Calculated properties

the first transition state in the aqueous cleavage of the Si-O bond of SiF3-OAl(OH)2(H2O) (a cluster model of a silicate of Al) by HF with H3O⁺, 3 further explicit waters, etchant at 1 mol/L, its parts already together, associative path; at this point: Si-F forms / B3LYP-D4/C-PCM / r(Si–O_leaving): 1.570 Å / magnitude of the imaginary wavenumber: 190 cm-1 / forming Si–F bond distance: 2.258 Å / forming bond–leaving group bond angle: 86 degrees
the second transition state in the aqueous cleavage of the Si-O bond of Si(OH)3-OSi(OH)3 (a cluster model of SiO2) by water, 6 further explicit waters, in pure water, associative path; at this point: H transfer / B3LYP-D4/C-PCM / r(Si–O_leaving): 1.695 Å / magnitude of the imaginary wavenumber: 532 cm-1
first intermediate in the aqueous cleavage of the Si-O bond of Si(OH)F2-OH by H2PO4⁻, 3 further explicit waters, etchant at 1 mol/L, associative path; at this point: adduct / B3LYP-D4/C-PCM / r(Si–O_leaving): 1.679 Å
second intermediate in the aqueous cleavage of the Si-O bond of Si(OSiH3)(OH)2-OH (a cluster model of SiO2) by F⁻ with NH4⁺, 3 further explicit waters, etchant at 1 mol/L, its parts already together, associative path; at this point: adduct / B3LYP-D4/C-PCM / r(Si–O_leaving): 1.889 Å / silicon–fluorine distance in the new bond: 1.704 Å / angle between the newly formed bond and the leaving-group bond: 176 degrees
third transition state in the aqueous cleavage of the Si-O bond of SiF3-OZr(OH)3 (a cluster model of a silicate of Zr) by HF2⁻, 3 further explicit waters, etchant at 1 mol/L, associative path; at this point: Si-F forms / B3LYP-D4/C-PCM / r(Si–O_leaving): 1.715 Å / magnitude of the imaginary wavenumber: 66 cm-1 / forming Si–F bond distance: 2.994 Å / forming bond–leaving group bond angle: 72 degrees
second transition state in the aqueous cleavage of the Si-O bond of Si(CH3)2(OH)-OSiH3 (a cluster model of a low-k organosilicate) by F⁻ with NH4⁺, 3 further explicit waters, etchant at 1 mol/L, its parts already together, associative path; at this point: Si-O breaks / B3LYP-D4/C-PCM / r(Si–O_leaving): 2.268 Å / magnitude of the imaginary wavenumber: 122 cm-1
second intermediate in the aqueous cleavage of the Si-O bond of Si(OH)2-O in the ring Si(OH)2O(SiH2O)2 (a cluster model of strained SiO2) by HF with HCl, 3 further explicit waters, etchant at 1 mol/L, its parts already together, associative path; at this point: adduct / B3LYP-D4/C-PCM / r(Si–O_leaving): 1.777 Å / silicon–fluorine distance in the new bond: 1.721 Å / angle between the newly formed bond and the leaving-group bond: 174 degrees
second transition state in the aqueous cleavage of the Si-O bond of Si(OH)2F-OH by F⁻ with NH4⁺, 3 further explicit waters, etchant at 1 mol/L, its parts already together, associative path; at this point: 2 H transfers / B3LYP-D4/C-PCM / r(Si–O_leaving): 1.716 Å / magnitude of the imaginary wavenumber: 699 cm-1
third transition state in the aqueous cleavage of the Si-O bond of Si(NH2)3-OSiH3 (a cluster model of silicon oxynitride) by HF with HCl, 3 further explicit waters, etchant at 1 mol/L, its parts already together, associative path; at this point: H transfer / B3LYP-D4/C-PCM / r(Si–O_leaving): 1.738 Å / magnitude of the imaginary wavenumber: 518 cm-1
fourth intermediate in the aqueous cleavage of the Si-O bond of SiF3-OAl(OH)3⁻ (a cluster model of a silicate of Al) by HF, 3 further explicit waters, etchant at 1 mol/L, associative path; at this point: adduct / B3LYP-D4/C-PCM / r(Si–O_leaving): 1.903 Å
aqueous-phase TS2 for H3O⁺ acid hydrolysis of the Si-O bond in the SiO2 model cluster Si(OSiH3)(OH)2-OSiH3, 6 further explicit waters, etchant at 1 mol/L, associative path; at this point: H transfer / B3LYP-D4/C-PCM / r(Si–O_leaving): 1.811 Å / magnitude of the imaginary wavenumber: 562 cm-1
third saddle point in the aqueous-phase reaction of F⁻ with the Si-O bond of SiF3-OSiH3 (SiO2 cluster model), 6 further explicit waters, etchant at 1 mol/L, associative path; at this point: H transfer / B3LYP-D4/C-PCM / r(Si–O_leaving): 1.765 Å / magnitude of the imaginary wavenumber: 422 cm-1
the third transition state in the aqueous cleavage of the Si-O bond of SiF-O at a corner of the prism Si6O9, on the edge between its two triangles, whose other corners bear H (a cluster model of SiO2) by water (helped by H3PO4), 3 further explicit waters, etchant at 1 mol/L, associative path; at this point: Si-O breaks and 2 H transfers / B3LYP-D4/C-PCM / r(Si–O_leaving): 1.963 Å / magnitude of the imaginary wavenumber: 686 cm-1
first intermediate in the aqueous cleavage of the Si-O bond of Si(OSiH3)2(OH)-OH (a cluster model of SiO2) by two HF, 3 further explicit waters, etchant at 1 mol/L, its parts already together, associative path; at this point: adduct / B3LYP-D4/C-PCM / r(Si–O_leaving): 1.684 Å / silicon–fluorine distance in the new bond: 1.740 Å / angle between the newly formed bond and the leaving-group bond: 90 degrees
intermediate in the aqueous cleavage of the Si-O bond of Si(OH)3-OH by F⁻, 6 further explicit waters, etchant at 1 mol/L, associative path; at this point: adduct / B3LYP-D4/C-PCM / r(Si–O_leaving): 1.735 Å / silicon–fluorine distance in the new bond: 1.749 Å / angle between the newly formed bond and the leaving-group bond: 179 degrees
the third transition state in the aqueous cleavage of the Si-O bond of Si(OH)F2-OSiH3 (a cluster model of SiO2) by water, 1 further explicit water, in pure water, associative path; at this point: H transfer / B3LYP-D4/C-PCM / r(Si–O_leaving): 1.743 Å / magnitude of the imaginary wavenumber: 353 cm-1
the first transition state in the aqueous cleavage of the Si-O bond of Si(OH)2-O in the ring Si(OH)2O(SiH2O)4 (a cluster model of SiO2) by HO2⁻ (keeping its O-O bond), 3 further explicit waters, etchant at 1 mol/L, associative path; at this point: Si-O forms / B3LYP-D4/C-PCM / r(Si–O_leaving): 1.649 Å / magnitude of the imaginary wavenumber: 131 cm-1 / forming Si–O bond distance: 2.369 Å / forming bond–leaving group bond angle: 82 degrees
third intermediate of the wet etch of SiO2 by aqueous H2F3⁻, for cleavage of the Si-O bond of the cluster Si(OH)F2-OSi(OH)3, 3 further explicit waters, etchant at 1 mol/L, associative path; at this point: adduct / B3LYP-D4/C-PCM / r(Si–O_leaving): 1.723 Å
fourth transition state (TS4) of H3PO4 attack on the Si-O bond of the SiO2 model cluster SiF3-OSiH3 in water, 4 further explicit waters, etchant at 1 mol/L, associative path; at this point: H transfer / B3LYP-D4/C-PCM / r(Si–O_leaving): 1.910 Å / magnitude of the imaginary wavenumber: 509 cm-1